SnSi3 (P3m1), neutral Si vacancy (next to 1 Si and 3 Sn), 36-atom cell / DFT-HSE06 / calculated ε(lowest unoccupied) − ε(highest occupied): 0.000 eV / maximum site-projected spin moment: 0.000 μB
SiGe7 (#156), As-for-Si substitution (As_Si), on 1 of 4 sublattice sites / DFT-r2SCAN / calculated ε(lowest unoccupied) − ε(highest occupied): 0.000 eV